DFT results

pristine m-HfO2(-111), ordered monolayer of the amine C12H27N (R-NH2 → RNH2*, R = dodecyl), molecules packed at 2.29 per nm², 1 to a cell
functional: BEEF-vdW on rev-vdW-DF2 geometries
remark: this kind of calculation missed its lab check; such changes were mostly too negative
ΔΦ (vacuum level shift, no band bending): -1.68 eV

bare Mo(110), ordered monolayer of the carboxylic acid C3H6O2 (R-COOH → RCOO* + ½ H2, R = ethyl), 4.77 molecules per nm², 1 per cell
functional: optB88-vdW on rev-vdW-DF2 geometries
remark: this kind of calculation missed its lab check; such changes were mostly too negative; noisy by about 0.05 eV; a carboxylate has bent over, and binds through its carbon too
work function change upon coating: -0.86 eV

adsorbate-free Cu(111) surface, ordered monolayer of the alcohol C12H26O (R-OH → RO* + ½ H2, R = dodecyl), molecules packed at 4.55 per nm², 1 to a cell
functional: optB88-vdW on rev-vdW-DF2 geometries
remark: this kind of calculation missed its lab check; such changes were mostly too negative; noisy by about 0.05 eV
work function change upon coating: -1.56 eV

pristine α-Al2O3(0001), ordered monolayer of the thiol C6H6S (R-SH → RS* + H*, R = phenyl, H* on a surface anion), molecules packed at 3.41 per nm², 2 to a cell
functional: r2SCAN+rVV10 on rev-vdW-DF2 geometries
remark: this kind of calculation missed its lab check; such changes were mostly too negative
ΔΦ (vacuum level shift, no band bending): 0.06 eV

pristine anatase TiO2(101), ordered monolayer of the phosphonic acid C11H25O3P (R-PO(OH)2 → RPO3H* + H*, R = undecyl, H* on a surface anion), molecules packed at 3.45 per nm², 2 to a cell
functional: r2SCAN+rVV10 on rev-vdW-DF2 geometries
remark: this kind of calculation missed its lab check; such changes were mostly too negative
ΔΦ (vacuum level shift, no band bending): -1.31 eV

bare Au(111), ordered monolayer of the carboxylic acid C13H26O2 (R-COOH → RCOO* + ½ H2, R = dodecyl), 3.92 molecules per nm², 2 per cell
functional: rev-vdW-DF2
remark: this kind of calculation missed its lab check; such changes were mostly too negative; without the herringbone reconstruction
work function change upon coating: -0.79 eV

adsorbate-free Rh(111) surface, ordered monolayer of the thiol C18H38S (R-SH → RS* + ½ H2, R = octadecyl), molecules packed at 4.6 per nm², 2 to a cell
functional: r2SCAN+rVV10 on rev-vdW-DF2 geometries
remark: this kind of calculation missed its lab check; such changes were mostly too negative
work function change upon coating: -1.66 eV

adsorbate-free Ta(110) surface, ordered monolayer of the phosphonic acid C18H39O3P (R-PO(OH)2 → RPO3H* + ½ H2, R = octadecyl), molecules packed at 3.72 per nm², 2 to a cell
functional: r2SCAN+rVV10 on rev-vdW-DF2 geometries
remark: this kind of calculation missed its lab check; such changes were mostly too negative
work function change upon coating: -2.54 eV

clean TiN(100), ordered monolayer of the phosphonic acid C12H11O3P (R-PO(OH)2 → RPO3H* + ½ H2, R = biphenyl-4-yl), molecules packed at 3.74 per nm², 1 to a cell
functional: r2SCAN+rVV10 on rev-vdW-DF2 geometries
remark: this kind of calculation missed its lab check; such changes were mostly too negative
work function change upon coating: 0.29 eV

clean GaN(10-10), ordered monolayer of the thiol C8H18S (R-SH → RS* + H*, R = octyl, H* on a surface anion), molecules packed at 3.04 per nm², 1 to a cell
functional: rev-vdW-DF2
remark: this kind of calculation missed its lab check; such changes were mostly too negative
ΔΦ (vacuum level shift, no band bending): -0.24 eV

bare monoclinic WO3(001), ordered monolayer of the amine C10H6F17N (R-NH2 → RNH2*, R = 1H,1H,2H,2H-perfluorodecyl), 3.69 molecules per nm², 2 per cell
functional: r2SCAN+rVV10 on rev-vdW-DF2 geometries
remark: this kind of calculation missed its lab check; such changes were mostly too negative
ΔΦ (vacuum level shift, no band bending): -0.61 eV

bare monoclinic ZrO2(-111), ordered monolayer of the phosphonic acid C2H7O3P (R-PO(OH)2 → RPO3H* + H*, R = ethyl, H* on a surface anion), 4.51 molecules per nm², 2 per cell
functional: rev-vdW-DF2
remark: this kind of calculation missed its lab check; such changes were mostly too negative; a proton has passed between the heads, so the equation gives their average form
ΔΦ (vacuum level shift, no band bending): -1.14 eV

bare W(110), ordered monolayer of the phosphonic acid C8H19O3P (R-PO(OH)2 → RPO3* + H2, R = octyl), 3.54 molecules per nm², 1 per cell
functional: rev-vdW-DF2
remark: this kind of calculation missed its lab check; such changes were mostly too negative
work function change upon coating: -1.63 eV

bare Ru(0001), ordered monolayer of the sulfonic acid C4H10O3S (R-SO3H → RSO3* + ½ H2, R = butyl), 3.17 molecules per nm², 1 per cell
functional: optB88-vdW on rev-vdW-DF2 geometries
remark: this kind of calculation missed its lab check; such changes were mostly too negative; noisy by about 0.05 eV
work function change upon coating: -2.35 eV

bare Co(0001), ordered monolayer of the phosphonic acid C8H19O3P (R-PO(OH)2 → RPO3H* + ½ H2, R = octyl), 4.76 molecules per nm², 1 per cell
functional: optB88-vdW on rev-vdW-DF2 geometries
remark: this kind of calculation missed its lab check; such changes were mostly too negative; noisy by about 0.05 eV
work function change upon coating: -1.66 eV

bare wurtzite ZnO(10-10), ordered monolayer of the phosphonic acid C18H39O3P (R-PO(OH)2 → RPO3H* + H*, R = octadecyl, H* on a surface anion), molecules packed at 2.39 per nm², 2 to a cell
functional: BEEF-vdW on rev-vdW-DF2 geometries
remark: this kind of calculation missed its lab check; such changes were mostly too negative; protons moved, so the layer isn't quite the equation's product
ΔΦ (vacuum level shift, no band bending): -0.24 eV

clean Cu2O(111), ordered monolayer of the thiol C6H6S (R-SH → RS* + H*, R = phenyl, H* on a surface anion), molecules packed at 4.84 per nm², 3 to a cell
functional: r2SCAN+rVV10 on rev-vdW-DF2 geometries
remark: this kind of calculation missed its lab check; such changes were mostly too negative; a non-stoichiometric surface may be more stable; the molecules pull a cation off the surface, and may etch it
ΔΦ (vacuum level shift, no band bending): -1.48 eV